Simulation summary

Within RPBE//r²SCAN+rVV10, the reaction Zn(CH3CN)* + CH3CN(g) → Zn(CH3CN)2* at a top Zn atom (originally bonded to 4 Cl) on δ-ZnCl2(100) (1.82 nm² cell) (remark: not checked against measurements; a state may be metastable) is found to have a reaction energy of the ligand's uptake of 0.34 eV. aqueous [MoO2(C2H3O2)(OH)(H2O)2] (octahedral, singlet, ligand bound by 1 carboxyl O; ligand, in any protonation state: acetate) was studied in ωB97M-V/SMD//B3LYP-D4 with 12 explicit outer waters, where its total intrinsic atomic orbital charge on the outer waters equals 0.23 e.